First-principles data

Calculations on Ti₅NbZn₆ (Immm) with PBEsol+DMFT yield a largest long-lived d-shell local moment in the paramagnetic state of 0.506 μB, a largest instantaneous d-electron local moment of 1.774 μB and a mass enhancement m*/m of 1.422. With DFT-PBEsol, we obtain for ScHfZn₂ (Fm-3m) an electronic DOS in a window of about ±0.2 eV centered on the Fermi energy of 0.907 states/eV per atom, an average electron speed at the Fermi level of 2.535 10⁵ m/s, a shear modulus (VRH average) of 48.98 GPa, an E_Hill of 127.0 GPa, a second-order elastic constant C11 of 134.2 GPa and a second-order elastic constant C12 of 88.77 GPa. Calculations on O on the F site in LiF₂H (R-3m) (substitution level 1/16) with DFT-r2SCAN yield a net spin magnetisation per cell of 1 μB. With rVV10, we obtain for a 2D sheet of CeH₂P₂O₆ (P-3m1) (1-layer slab) a CBM depth below vacuum of 5.40 eV.